Q: What does HSE06 hybrid DFT give for tetragonal Y3Co2Ga in #123 (remark: doubtful)?
A: The near-EF spin polarization is 11.60 %.

Task: estimate the r2SCAN meta-GGA result for monoclinic Sr2ZrTiO6 in #12.
Answer: wavenumber of the lowest-lying optical phonon at the Brillouin zone centre (negative if imaginary) 59.17 cm-1, ⟨ε∞⟩ 4.838 and zero-frequency electronic refractive index (directional average) 2.200

Q: What does PBE0 give for rhombohedral In6WO12 in #148 (ε = -3.6% along [0001], all other strain components zero)?
A: The theoretical minimum direct band gap is 4.706 eV.

Task: estimate the DFT (PBEsol) result for monoclinic Mg6S5Se in #12.
Answer: wavenumber of the lowest-lying optical phonon at the Brillouin zone centre (negative if imaginary) 127.7 cm-1, ⟨ε∞⟩ 5.715, average lattice thermal conductivity at room temperature 6.294 W/(m K), directionally averaged lattice thermal conductivity at room temperature without isotope scattering 6.415 W/(m K) and zero-frequency electronic refractive index (directional average) 2.390

Task: estimate the GLLB-SC result for calomel (HgCl).
Answer: theoretical minimum direct band gap 4.576 eV

Q: What does r2SCAN meta-GGA give for tetragonal SrAl2Te4 in #125?
A: The low-frequency dielectric constant is 10.4.

Q: What does PET-OMat-S (machine-learned potential) give for orthorhombic Ti6HfTa2In3 in #65 (remark: without LO-TO splitting)?
A: The highest phonon wavenumber at q = 0 (without LO–TO splitting) is 235 cm-1.

Task: estimate the B3LYP result for In3Al2P2As3 in R3m (+0.5% biaxial strain in the (0001) plane).
Answer: theoretical band gap 1.19 eV